Computed values

Calculations on the etch step *Zr + *OH + HF(g) + NH3(g) → *Zr-F + H2O(g) + NH3(g) (HF turning OH into H2O, with NH3 as the proton's relay) on hydroxylated monoclinic ZrO2(001) (7.5 nm⁻² bridging OH) (1.07 nm² surface cell) with r2SCAN+rVV10 yield a product Zr-F bond length (new bond) of 2.36 angstrom.